DFT results

Within r²SCAN on PBEsol geometries, randomly placed Ta atoms on Mo sites in Mo (Im-3m) (25.0 per 100 lattice sites) is found to have a rough proportion of the projected density of states (PDOS) at the Fermi energy due to molybdenum of 74 % and a rough proportion of the projected density of states (PDOS) at the Fermi energy due to tantalum of 26 %.